Calculated properties

[r2SCAN] Zr4NiIr (I422): calculated band gap = 0.00 eV
[r²SCAN+rVV10] AsCV3 (Cmcm): calculated band gap = 0.00 eV
[HSE06] GaSe2 (Fdd2): calculated band gap = 0.00 eV
[HSE06] ordered Sb2Te1.5Se1.5 (Cm): calculated band gap = 0.23 eV [lab value: Sb2Te1.5Se1.5 (alloy): optical gap 0.09 eV (optical properties)]
[HSE06] Bi2Se4Sr (R-3m): calculated band gap = 1.21 eV
[DD-RSH-CAM with spin-orbit coupling] CaGa2S4 (Cccm): calculated band gap = 4.45 eV [lab value: CaGa2S4 (orthorhombic, Fddd): band gap 4.2 eV]
[r²SCAN+rVV10] Ag2MgSiTe4 (I-42m): calculated band gap = 0.97 eV
[HSE06] In10O19Sn2 (Cmc21): calculated band gap = 2.49 eV
[HSE06] C2Ca-III (C2/m): calculated band gap = 3.54 eV
[G0W0 with spin-orbit coupling] PRb3Se4 (I-43m): calculated band gap = 3.70 eV
[r2SCAN] InGaAl2O6 (Pna21): calculated band gap = 3.58 eV
[r²SCAN+rVV10] Al2SSi (I-42d): calculated band gap = 1.37 eV
[r2SCAN] CsN2W (Fd-3m): calculated band gap = 0.00 eV
[HSE06] marcasite-type RuTe2 (Pnnm): calculated band gap = 1.08 eV [lab value: RuTe2 (phase not stated): band gap 0.25 eV (thermal gap)]
[an optimally tuned hybrid with spin-orbit coupling] AsIn27P26 (F-43m): calculated band gap = 1.44 eV
[HSE06] NbIn15As16 (I-43m): calculated band gap = 0.38 eV
[GW (G₀W₀@r²SCAN)] alpha-Al2O3 (R-3c), start: r²SCAN: calculated band gap = 9.64 eV [lab value: band gap 8.7 eV (α, single crystal)]
[r2SCAN] Ga15O48RuSi16 (Cm): calculated band gap = 1.25 eV
[HSE06] B4Os4Th (P42/n): calculated band gap = 0.00 eV
[HSE06] SiSe (Pmna): calculated band gap = 1.10 eV
[HSEsol] Be6Cd23PbSe30 (P1): calculated band gap = 1.37 eV
[r2SCAN] Be35Se36W (P3m1): calculated band gap = 0.75 eV
[r2SCAN] Ge2O5Sr (Cmce): calculated band gap = 2.97 eV
[DD-RSH-CAM with spin-orbit coupling] HgLa2O4 (C2/m): calculated band gap = 4.89 eV